Calculations on the gas-phase reaction SiMe3(NHMe) → SiHMe3 + HN=CH2 with transition-state theory on ωB97M(2)//PBE0-D3(BJ) (remark: not checked against measurements) yield a log10 of the HPL rate constant k∞ in s⁻¹ at 200 °C of -25.8, a log10 of the HPL rate constant k∞ in s⁻¹ at 300 °C of -19.1 and a log10 of the HPL rate constant k∞ in s⁻¹ at 400 °C of -14.4. With HSE06 ΔSCF on r²SCAN+rVV10 geometries, we obtain for a Si atom (in C3H7Cl2Si; bonded to C and 2 Cl, and to O of the surface) of the adsorbed product of the step O-H* + Si(nPr)Cl3 → O-Si(nPr)Cl2* + HCl on hydroxylated (0001) surface of α-Al2O3 with a bridging OH density of 15.3 nm⁻² (coverage 0.73 per nm²) (remark: not checked against measurements; the product may have lower forms) a core-level Si 2p3/2 binding-energy shift (relative to Si bonded to C and 3 Cl in gaseous Si(nPr)Cl3) of -2.35 eV. Calculations on dicobalt hexacarbonyl tert-butylacetylene adsorbed on fluorinated monoclinic ZrO2(-111), with 18.0 F per nm² (coverage 0.75 per nm², intact) with HSE06-D3//r²SCAN+rVV10 (remark: not checked against measurements; the surface is metastable, as it has a lower form) yield an E_ads (negative for stable adsorption) of -1.00 eV. With ωB97M-V//PBE0-D3(BJ), we obtain for the gas-phase reaction B(NMe2)(OiPr)2 → B(OiPr)2 + NMe2 (remark: not checked against measurements) a reaction enthalpy for bond cleavage at 298 K of 480.4 kJ mol⁻¹, a Gibbs free energy of reaction at 298 K and 1 bar of 418 kJ mol⁻¹, a Gibbs free energy of reaction at 500 K and 1 bar of 375 kJ mol⁻¹ and a Gibbs free energy of reaction at 700 K and 1 bar of 333 kJ mol⁻¹. With GGA-PBEsol, we obtain for interstitial Mn in 4H-SiC (space group P63mc) (4H polytype, charge +1) an on-site force constant of Mn along the softest direction of 20.1 eV/Å², an on-site force constant of Mn along the intermediate principal axis of 30.0 eV/Å² and an on-site spring constant k_max of manganese in the direction of greatest stiffness of 30.0 eV/Å². With r²SCAN, we obtain for P21/c Hf0.5Zr0.5O2 co-doped with 3.12% La and 3.12% Gd on the cation sublattice, charge-compensated by vacancies on 1.56% of O sites (stress-free, one quasi-random Hf15Zr15LaGdO63 cell) (remark: not checked against measurements) a tr(ε∞)/3 of 4.66. Calculations on the gas-phase dissociative ionization e⁻ + GaHF → GaF⁺ + H + 2 e⁻ with ωB97M-V//ωB97X-D3(BJ) (remark: not checked against measurements) yield a thermochemical threshold Eth(0 K) of 11.40 eV. Calculations on Si-Ge bond oxidation in an aqueous medium with HO2⁻ as the oxidant (SiGe represented by a SiH2(OH)-GeH3 cluster) (3 further explicit waters, etchant at 1 mol/L, multistep oxidation) with ωB97M-V/C-PCM//B3LYP-D4 (remark: this method missed its lab check; the change with temperature is unreliable; ωB97M-V's barriers for Ge and SiGe are far above those from measured etch rates) yield a log10 of the per-bond transition state theory rate in s⁻¹ at 80 °C in 1 M etchant of 8.1. Calculations on the reaction RuO4 → RuO3* + O* at a full inhibitor layer of butylphosphonic acid (bound by BuPO3H2 → PC4H10O3* + ½ H2; 5.7 per nm²), less one molecule per cell, on Ru (0001), bare (1.57 nm² cell, gas at 10 Pa) with transition-state theory on rev-vdW-DF2//r²SCAN+rVV10 (remark: not checked against measurements; from a constrained structure, not a true saddle; other bonds change too; the adsorbed precursor is ionized, so this holds only at about one per cell; the rate leaves out the wait in a deeper state, so may be far too fast; the reference layer relaxed to a lower form; the top may be a constrained point on the way into the layer; with estimated vibrations) yield a log10 of the site-normalized net reaction rate in s⁻¹ at 150 °C, with competing channels neglected of 4.3, a log10 of the site-normalized net reaction rate in s⁻¹ at 250 °C, with competing channels neglected of 4.3 and a log10 of the site-normalized net reaction rate in s⁻¹ at 350 °C, with competing channels neglected of 4.2. Calculations on an O atom (bonded to 1 In, 1 Ga and 1 Zn; 2.75 Å from the defect) at interstitial H (charge -1; as H on metal; nearest metals Zn at 1.6 Å, In at 2.1 Å, Zn at 2.8 Å, In at 3.0 Å and Ga at 3.3 Å) in amorphous InGaZnO4 with LAK on r²SCAN geometries (remark: such values missed their lab check; a learned potential made the glass; usually not the lowest form at this charge) yield a nuclear quadrupole coupling constant C_Q of ¹⁷O of 4.93 MHz. With transition-state theory on optB88-vdW//r²SCAN+rVV10, we obtain for tricarbonyl(trimethylenemethane)ruthenium adsorbed on a full inhibitor layer of butanoic acid (bound by nPrCOOH + NH2* → C4H7O2* + NH3; 4.3 per nm²) on a-Si3N4 surface bearing 4.3 NH2 groups and 4.3 NH groups per nm² (1.16 nm² cell) (remark: not checked against measurements; one patch of a glass that a learned potential made; the slab has a lower form; with estimated vibrations) a base-10 logarithm of the rate constant for desorption of the intact molecule in s⁻¹ at 150 °C of 9.7, a base-10 logarithm of the rate constant for desorption of the intact molecule in s⁻¹ at 250 °C of 11.2 and a base-10 logarithm of the rate constant for desorption of the intact molecule in s⁻¹ at 350 °C of 12.2. Calculations on the (As_Si–C_O) defect complex in alpha-quartz silica (space group P3_221, #154) (charge 0, spin 1/2, about C1 symmetry, nucleus: O with 1 Si at 1.61 Å and 1 As at 1.79 Å, 2.67 Å from the atom with the most spin) with HSE06 yield a ¹⁷O HFC principal value Aii (lowest in magnitude) of -9.49 MHz, a ¹⁷O HFC principal value Aii (second largest in magnitude) of -10.3 MHz, a ¹⁷O A-tensor eigenvalue of largest magnitude of -19.3 MHz and a core-polarisation term of the isotropic ¹⁷O HFCC of 1.99 MHz. Calculations on wurtzite AlN co-doped with Zn (16.7% of cation sites) and Zr (16.7% of cation sites) ((0001) film at +3% biaxial strain, one quasi-random Al32Zn8Zr8N48 cell, single domain) with GGA-PBEsol (remark: not checked against measurements) yield an e33 piezoelectric coefficient of 3.14 C/m2, an e31 piezoelectric coefficient of -0.52 C/m2, an e15 piezoelectric coefficient of -0.14 C/m2 and a piezoelectric modulus e31,f of a laterally clamped film of -2.50 C/m2. With r²SCAN+rVV10, we obtain for a regular Si-N bond near the interface of Si3N4 on the polar faces of GaN (1.1 Å into the amorphous Si3N4 from interface 2, the N face, (000-1), of GaN against Si3N4, total charge 0, reaction: Si-N + H2O → Si-OH + H-N) (remark: one path at one site in one model; the bonds that change differ from those named; an end point may not be fully relaxed; may include a change elsewhere in the stack; more than one step, with one saddle converged; not checked against measurements) a TS energy referenced to the separated reactants, neutral site and gas-phase H2O of 1.21 eV. Calculations on cubic Laves phase Al2La (averaged over orientations, single crystal with fully diffuse surfaces) with RPBE + a Boltzmann size-effect model (remark: not checked against measurements; its bulk resistivity comes from a calculation that missed its lab check) yield a line resistivity at 295 K (5 nm CD, aspect ratio 1) of 88.9 μΩ-cm, a line resistivity at 295 K (10 nm CD, aspect ratio 1) of 72.2 μΩ-cm, a line resistivity at 295 K (20 nm CD, aspect ratio 1) of 64.1 μΩ-cm and a line resistivity at 295 K (50 nm CD, aspect ratio 1) of 59.4 μΩ-cm. With transition-state theory on rev-vdW-DF2//r²SCAN+rVV10 (no better than guessing on published processes), we obtain for the initial uptake of Mo(CO)6 after the inhibitor 3-hexyne (100 Pa; a full layer wherever it stays) on bare W(110) versus amorphous Si3N4 with 4.3 NH2 and 4.3 NH per nm² (precursor at 10 Pa) (remark: this method missed its lab check on sticking probabilities; first steps on ideal surfaces, not a film's selectivity; one patch of a glass that a learned potential made; the slab has a lower form; this approach missed its lab check on selectivity; uptake on W(110) is rough) a lg of the substrate-to-substrate uptake rate ratio, W(110) divided by Si3N4, T = 150 °C of -18.1 and a lg of the substrate-to-substrate uptake rate ratio, W(110) divided by Si3N4, T = 250 °C of -15.5. Calculations on the intermediate in the aqueous oxidation of the Ge-Ge bond of Ge(GeH3)F2-GeH3 (a cluster model of germanium) by HO2⁻ (3 further explicit waters, etchant at 1 mol/L, multistep oxidation; at this point: adduct) with B3LYP-D4/C-PCM yield a d(Ge–Ge) for the bond to the leaving group of 2.436 Å, a germanium–oxygen distance in the new bond of 1.868 Å and an angle of the new bond relative to the bond to the leaving group of 115 degrees. Calculations on [MoCl3(H2O)3] in aqueous solution (octahedral, quartet) with ωB97M-V/SMD//B3LYP-D4 with no outer waters yield a Mo–Cl Wiberg bond index of 0.63, a smallest Wiberg bond order among the Mo–OH2 bonds of 0.28 and a maximum Mo–OH₂ Wiberg bond index of 0.29. With optB88-vdW on rev-vdW-DF2 geometries, we obtain for an ordered monolayer of the alkene C20H40 (Si-H* + R-CH=CH2 → Si-CH2CH2R*, R = octadecyl) on Si(111) with every atop Si site capped by one H atom (remark: not checked against measurements; a small difference, which magnifies errors) a reaction energy ΔEr per molecule inserted into the monolayer (from 3.13 to 3.91 molecules/nm², negative if downhill) of -3.9 eV and a reaction energy ΔEr per molecule inserted into the monolayer (from 3.91 to 5.21 molecules/nm², negative if downhill) of 0.0 eV. Calculations on P diffusing interstitially in scandium trialuminide (space group Pm-3m, #221) with RPBE on rescaled r²SCAN geometries (remark: not checked against measurements) yield a migration barrier for 3D diffusion without ZPE correction of 1.55 eV and an energy barrier to diffusion in 3D with zero-point vibrational energy from r2SCAN of 1.55 eV. With DD-PBE0 on HSE06 geometries, we obtain for the point defect P_i in zinc-blende indium phosphide (space group F-43m, #216) (charge +2, spin 1/2, about C3v symmetry, nucleus: In with 5 P at 2.50 to 2.91 Å, 2.91 Å from the atom with the most spin, mean of 3 alike) (remark: this charge is never the stable one; the isotropic part lacks core polarization) an indium-115 isotropic HFC constant of 86.5 MHz and a ¹¹⁵In dipolar hyperfine coupling T (A∥ = A_iso + 2T) of -1.15 MHz. With r²SCAN+rVV10 on rescaled r²SCAN geometries, we obtain for the point defect H_i in purple plague (space group Fm-3m, #225) (another low site, H next to 1 Au and 2 Al, 1.56 Å from the nearest ideal Al site) (remark: not checked against measurements) a ΔE without ZPE vs. the lowest-energy r2SCAN site (H next to 1 Au and 2 Al) of 0.01 eV. Calculations on the gas-phase reaction [ScF3]2 → 2 ScF3 with r²SCAN-D4//PBE0-D3(BJ) (remark: not checked against measurements) yield a reaction enthalpy for dissociation at 298 K of 237.9 kJ mol⁻¹. With ωB97M(2) with measured sublimation enthalpies and rev-vdW-DF2's formation energy of the solid, we obtain for the reaction 3 MoCl5(g) + SiCl4(g) + 19/2 H2(g) → Mo3Si(s) + 19 HCl(g) (remark: the same calculation in ωB97M-V missed its lab check) an enthalpy of reaction at 298 K of -0.28 eV.